At the optB88-vdW on rev-vdW-DF2 geometries level, an ordered monolayer of the alkyne C14H26 (R-C≡CH → RCC* + ½ H2, R = dodecyl) on clean Cu(111) (molecular coverage 5.21 nm⁻², 2 per periodic cell) (remark: not checked against measurements; noisy by about 0.05 eV) shows a φ (uncoated substrate) of 5.09 eV.
According to optB88-vdW on rev-vdW-DF2 geometries, an ordered monolayer of the phosphonic acid C10H6F17O3P (R-PO(OH)2 → RPO3H* + ½ H2, R = 1H,1H,2H,2H-perfluorodecyl) on bare W(110) (3.54 molecules per nm², 1 per cell) (remark: not checked against measurements; noisy by about 0.05 eV) has a φ (uncoated substrate) of 5.05 eV.
According to BEEF-vdW on rev-vdW-DF2 geometries, an ordered monolayer of the thiol C2H6S (R-SH → RS* + ½ H2, R = ethyl) on clean Au(111) (molecular coverage 5.49 nm⁻², 2 per periodic cell) (remark: not checked against measurements; without the herringbone reconstruction) has a φ (uncoated substrate) of 5.37 eV.
At the optB88-vdW on rev-vdW-DF2 geometries level, an ordered monolayer of the thiol C8H18S (R-SH → RS* + ½ H2, R = octyl) on clean Rh(111) (molecular coverage 4.6 nm⁻², 2 per periodic cell) (remark: not checked against measurements; noisy by about 0.05 eV) shows a φ (uncoated substrate) of 5.46 eV.
According to optB88-vdW on rev-vdW-DF2 geometries, an ordered monolayer of the phosphonic acid C8H19O3P (R-PO(OH)2 → RPO3H* + ½ H2, R = octyl) on clean Mo(110) (molecular coverage 4.77 nm⁻², 1 per periodic cell) (remark: not checked against measurements; noisy by about 0.05 eV) has a φ (uncoated substrate) of 4.85 eV.
According to optB88-vdW on rev-vdW-DF2 geometries, an ordered monolayer of the amine C18H39N (R-NH2 → RNH2*, R = octadecyl) on clean Co(0001) (molecular coverage 5.44 nm⁻², 2 per periodic cell) (remark: not checked against measurements; noisy by about 0.05 eV) has a φ (uncoated substrate) of 5.24 eV.
At the optB88-vdW on rev-vdW-DF2 geometries level, an ordered monolayer of the phosphonic acid C8H19O3P (R-PO(OH)2 → RPO3H* + ½ H2, R = octyl) on clean TiN(100) (molecular coverage 4.48 nm⁻², 2 per periodic cell) (remark: not checked against measurements; noisy by about 0.05 eV) shows a φ (uncoated substrate) of 3.18 eV.
At the BEEF-vdW on rev-vdW-DF2 geometries level, an ordered monolayer of the thiol C12H10S (R-SH → RS* + ½ H2, R = biphenyl-4-yl) on clean Ag(111) (molecular coverage 4.63 nm⁻², 2 per periodic cell) (remark: not checked against measurements) shows a φ (uncoated substrate) of 4.63 eV.
At the BEEF-vdW on rev-vdW-DF2 geometries level, an ordered monolayer of the thiol C18H38S (R-SH → RS* + ½ H2, R = octadecyl) on clean Ir(111) (molecular coverage 3.93 nm⁻², 1 per periodic cell) (remark: not checked against measurements) shows a φ (uncoated substrate) of 5.71 eV.
According to optB88-vdW on rev-vdW-DF2 geometries, an ordered monolayer of the carboxylic acid C13H26O2 (R-COOH → RCOO* + ½ H2, R = dodecyl) on clean Ta(110) (molecular coverage 3.72 nm⁻², 2 per periodic cell) (remark: not checked against measurements; noisy by about 0.05 eV) has a φ (uncoated substrate) of 4.99 eV.
At the optB88-vdW on rev-vdW-DF2 geometries level, an ordered monolayer of the phosphonic acid C6H7O3P (R-PO(OH)2 → RPO3* + H2, R = phenyl) on clean Ru(0001) (molecular coverage 3.97 nm⁻², 2 per periodic cell) (remark: not checked against measurements; noisy by about 0.05 eV) shows a φ (uncoated substrate) of 5.32 eV.